First-principles data

Compound & Symmetry & System & Theory & Result \\
\hline
Pt3Zn3SnSb & Pmm2 & -0.75% biaxial strain in the (100) plane & PBE & longest Sb bond length in the first coordination shell 3.051 Å; (100) out-of-plane strain 1.106 % \\
indium aluminum antimonide (In$_5$AlSb$_6$) & #8 & -0.75% strain applied along the [010] axis & PBE & longest Sb bond length in the first coordination shell 2.905 Å; average strain perpendicular to the loading direction 0.206 % \\
MgSbF$_5$ & #14 & biaxially strained by +0.8% in the (010) plane & PBE & longest Sb bond length in the first coordination shell 2.335 Å; (010) out-of-plane strain -0.575 % \\
palladium cadmium antimonide (Pd$_3$Cd$_3$Sb$_2$) & #6 & biaxially strained by +1% in the (010) plane & PBEsol & longest Sb bond length in the first coordination shell 3.216 Å; (010) out-of-plane strain -1.311 % \\
In$_4$GaAs$_3$Sb$_2$ & #8 & biaxially strained by -1.6% in the (010) plane & PBEsol & longest Sb bond length in the first coordination shell 2.792 Å; (010) out-of-plane strain 1.241 % \\
Ga$_5$As$_4$Sb & #8 & +1.5% strain applied along the [010] axis & PBEsol & longest Sb bond length in the first coordination shell 2.625 Å; average strain perpendicular to the loading direction -0.349 % \\
Sb$_4$Se$_3$Te$_3$ & #6 & -1% strain applied along the [100] axis & PBE+D3(BJ) & longest Sb bond length in the first coordination shell 3.539 Å; average strain perpendicular to the loading direction 0.427 % \\
BiSb$_3$Te$_6$ & #6 & -1% strain applied along the [010] axis & PBE+D3(BJ) & longest Sb bond length in the first coordination shell 3.201 Å; average strain perpendicular to the loading direction 0.333 % \\
silver indium tin antimonide (Ag$_3$In$_3$SnSb) & #6 & biaxially strained by +1.2% in the (010) plane & r2SCAN & longest Sb bond length in the first coordination shell 3.011 Å; (010) out-of-plane strain -1.905 % \\
Sb4S3Te3 & C2/m & +1% biaxial strain in the (001) plane & PBE+D3(BJ) & longest Sb bond length in the first coordination shell 3.060 Å; (001) out-of-plane strain -0.737 % \\
Sb4SeTe5 & Cm & at 4 GPa & PBE+D3(BJ) & longest Sb bond length in the first coordination shell 3.128 Å; ΔV/V$_0$ -8.827 % \\
Al$_4$P$_2$AsSb & #25 & at 4 gigapascals & PBEsol & longest Sb bond length in the first coordination shell 2.573 Å; ΔV/V$_0$ -4.810 % \\